- FeCa₄ (Pm3̄m, #221): HISS (remark: doubtful: the run may have ended in a false, metastable or unconverged electronic or spin state) density of states within about 0.2 eV of the Fermi energy 0.665 states/eV per atom, DOS spin polarization near EF -6.18 %, c11 26.36 GPa, c12 69.92 GPa, c44 4.35 GPa, largest on-site spin moment 3.014 μB
- Cr₃N (P6₃22, #182), -4.5% biaxial strain in the (0001) plane: DFT-LDA density of states within about 0.2 eV of the Fermi energy 0.890 states/eV per atom, energy relative to the unstrained structure 68.52 meV per atom, direction-averaged in-plane stress σip (positive for tension) -26.06 GPa
- NiRu₅ (P6̄m2, #187): WC density of states within about 0.2 eV of the Fermi energy 0.970 states/eV per atom
- cubic perovskite MoBaO₃ (Pm3̄m, #221), +1.2% biaxial strain in the (001) plane: v2-sregTM density of states within about 0.2 eV of the Fermi energy 0.401 states/eV per atom
- Lu₂N (I4₁/amd, #141): DFT (PBEsol) density of states within about 0.2 eV of the Fermi energy 0.872 states/eV per atom, G_Hill 68.03 GPa, Young's modulus E in the Hill approximation 167.8 GPa, c11 208.5 GPa, c12 57.88 GPa, c13 68.12 GPa
- Mo₃Ru₃N₄ (P4mm, #99), on the lattice of Nb3Mo3N4: DFT (PBEsol) density of states within about 0.2 eV of the Fermi energy 0.925 states/eV per atom, DOS spin polarization near EF -10.32 %, largest on-site spin moment 0.415 μB
- Ti2CdC (P63/mmc): r2SCAN meta-GGA density of states within about 0.2 eV of the Fermi energy 0.530 states/eV per atom
- CuIr₂Ru (P4/mmm, #123): r2SCAN meta-GGA density of states within about 0.2 eV of the Fermi energy 0.767 states/eV per atom, average Fermi velocity 5.089 10⁵ m/s, direction-averaged Drude plasma frequency 7.140 eV, in-plane Drude plasma frequency 7.663 eV, Drude plasma energy ħω_p along the c axis 5.958 eV, (ρλ)_avg over directions 5.748 10⁻¹⁶ Ω m²
- Sr2AgZn (Amm2): DFT-LDA density of states within about 0.2 eV of the Fermi energy 0.651 states/eV per atom, average Fermi velocity 4.291 10⁵ m/s, direction-averaged Drude plasma frequency 3.978 eV, (ρλ)_avg over directions 18.31 10⁻¹⁶ Ω m²
- BiVTi₂ (P4/mmm, #123): LAK density of states within about 0.2 eV of the Fermi energy 0.961 states/eV per atom, average Fermi velocity 2.818 10⁵ m/s
- ZnAgAu₂ (P4/mmm, #123): r2SCAN meta-GGA density of states within about 0.2 eV of the Fermi energy 0.260 states/eV per atom, average Fermi velocity 12.30 10⁵ m/s
- TaNi (P4/nmm, #129): GW (G0W0 from PBE) density of states within about 0.2 eV of the Fermi energy 0.517 states/eV per atom, average Fermi velocity 4.478 10⁵ m/s
- PtAg (P63/mmc): BLYP density of states within about 0.2 eV of the Fermi energy 0.464 states/eV per atom, average Fermi velocity 7.803 10⁵ m/s
- Zn₂LaMgGe₂ (P3̄m1, #164): SCAN density of states within about 0.2 eV of the Fermi energy 0.305 states/eV per atom
- IrSiGe (Pmn2₁, #31): DFT-LDA density of states within about 0.2 eV of the Fermi energy 0.330 states/eV per atom
- BiIn2SbTe6 (Cm): rVV10 density of states within about 0.2 eV of the Fermi energy 0.179 states/eV per atom
- A15 trivanadium silicide, -1% uniaxial strain along [110]: DFT (PBEsol) density of states within about 0.2 eV of the Fermi energy 1.494 states/eV per atom, energy relative to the unstrained structure -0.139 meV per atom, uniaxial normal stress (compression negative) -0.934 GPa
- TiW₄N₅ (P6̄m2, #187): WC density of states within about 0.2 eV of the Fermi energy 0.385 states/eV per atom
- In₂Ru (Fddd, #70): DFT-LDA density of states within about 0.2 eV of the Fermi energy 0.124 states/eV per atom
- Au₂Si (Cmcm, #63): DFT (PBEsol) density of states within about 0.2 eV of the Fermi energy 0.237 states/eV per atom, ΔE (vs. Fm3̄m phase) 49.65 meV per atom
- CrV₇ (I4/mmm, #139), +3% biaxial strain in the (001) plane: r2SCAN meta-GGA density of states within about 0.2 eV of the Fermi energy 1.580 states/eV per atom, energy relative to the unstrained structure 19.03 meV per atom, direction-averaged in-plane stress σip (positive for tension) 6.925 GPa
- AuAg₃La₂Si₄ (C222, #21): HSE12 density of states within about 0.2 eV of the Fermi energy 0.185 states/eV per atom
- LaPt2Ga (R-3m): WC+SOC density of states within about 0.2 eV of the Fermi energy 0.511 states/eV per atom, average Fermi velocity 5.270 10⁵ m/s
- ErAuCu4 (F-43m), +1.2% biaxial strain in the (001) plane: HSE06 hybrid DFT density of states within about 0.2 eV of the Fermi energy 0.406 states/eV per atom, DOS spin polarization near EF -20.10 %, largest on-site spin moment 3.073 μB
- dihafnium silicide (Hf₂Si) (I4/mcm, #140), +2.4% biaxial strain in the (001) plane, other dimensions held: BEEF-vdW density of states within about 0.2 eV of the Fermi energy 0.375 states/eV per atom, energy relative to the unstrained structure 22.41 meV per atom, direction-averaged in-plane stress σip (positive for tension) 7.703 GPa
- ZnPd₂Sc₃ (P4/mmm, #123): DFT-LDA (remark: doubtful: the average over energy may be far from the value at the Fermi level itself, and can even change the other way) density of states within about 0.2 eV of the Fermi energy 0.661 states/eV per atom
- AuCoSr₂N (P4/mmm, #123): r2SCAN meta-GGA density of states within about 0.2 eV of the Fermi energy 0.422 states/eV per atom
- Hg₂Au₃ (I4/mmm, #139): DFT (PBEsol) (remark: doubtful) density of states within about 0.2 eV of the Fermi energy 0.311 states/eV per atom
- NiBaSe₃ (P6₃/mmc, #194): r2SCAN meta-GGA density of states within about 0.2 eV of the Fermi energy 0.457 states/eV per atom
- A15 Nb₃Si (Pm3̄n, #223), +3% biaxial strain in the (001) plane: LDA+SOC density of states within about 0.2 eV of the Fermi energy 1.303 states/eV per atom
- MoAlSi (P3212): rSCAN density of states within about 0.2 eV of the Fermi energy 0.509 states/eV per atom
- Al₇AuLa₂ (P4̄m2, #115), on the lattice of Sr2AuAl7: HSE06 hybrid DFT (remark: doubtful) density of states within about 0.2 eV of the Fermi energy 0.237 states/eV per atom